1. Ba₃NF₃ in P2₁/m, substitutional P on the N site, 1 in 4: optB88-vdW (remark: doubtful: it includes the strain energy of another functional's geometry) substitution energy 0.4 eV